Simulation summary

cattierite (CoS2) by GGA-PBEsol → net magnetization 0.3 Bohr magnetons per atom [experimental value: saturation moment per atom = 0.283 μB (pyrite)]
ZnMnS2 in #156 by DFT-LDA (remark: not the ground state) → net magnetization 1.2 Bohr magnetons per atom
FeCo in #74, (010) surface plane, 5.9 Å film by GGA-PBEsol → net magnetization 2.2 Bohr magnetons per atom
fcc Co, (111) surface plane, 6.1 Å film by WC → net magnetization 1.7 Bohr magnetons per atom